DFT (PBEsol) run on zirconium(IV) sulfide in I-42d (remark: doubtful) finished: hole mass (harmonic mean over directions) = 1.820 m_e
DFT (r2SCAN) run on ZrHfSe₄ in P2₁/m (remark: doubtful) finished: hole mass (harmonic mean over directions) = 0.538 m_e
DFT (PBE) run on WMoS2Se2 in P-6m2 finished: hole mass (harmonic mean over directions) = 0.757 m_e
DFT (PBE) run on FeCdBaH₆ in F-43m (remark: doubtful) finished: hole mass (harmonic mean over directions) = 7.236 m_e